Within HSE06 hybrid DFT, the (01-12) surface of RbK2TbV2O8 (P-3m1) (ending in O over KO, from the bulk band edges) (remark: 4f levels left out) is found to have an ionization energy of 7.47 eV.
Within r2SCAN meta-GGA, the Ni2CaSi2(101) surface (I4/mmm, no. 139) (outermost layer Ni, subsurface Si) is found to have a work function of 4.98 eV.
Within r2SCAN+rVV10 with HSE06 band edges, a Te monovacancy (V_{Te}) in hexagonal cadmium(II) telluride is found to have a transition level above valence band (+2/0) of 0.76 eV and a transition level below conduction band (+2/0) of 0.86 eV.
C8H12CuN4O6V2 (P2_1/c, no. 14) was studied in r2SCAN+rVV10, where its exfoliation energy equals 18.0 meV/Å², its exfoliation energy equals 25 meV/atom, its layer ionisation energy equals 5.30 eV and its layer electron affinity equals 3.48 eV.
A randomly mixed alloy of Co0.5Mn0.5B (Pnma, no. 62) was studied in r2SCAN meta-GGA, where its mixing energy equals 49.9 meV/atom, its interaction parameter equals 0.399 eV per shared site, its net spin moment equals 0.58 μB/atom, its density equals 7.04 g/cm³ and its volume above Vegard's law equals 0.7 %.
Within r2SCAN meta-GGA, N on O's site next to N on O's site in ZrSiO4 (I41/amd) is found to have a lowest energy found relative to the nearest pair (charge -2, 4.93 Å apart) of -0.11 eV.
Within r2SCAN meta-GGA, the (110) surface of V4SiSe4S4 (F-43m) (ending in half a plane of Se2S2 over V, V2SiSe2S2, V and Se2S2, from the bulk band edges) is found to have an ionization energy of 5.35 eV.
C on O's site in hexagonal La2O3 (P-3m1) was studied in HSE06 hybrid DFT, where its metastable transition level above valence band (+1/0) equals 2.99 eV and its metastable transition level below conduction band (+1/0) equals 2.32 eV.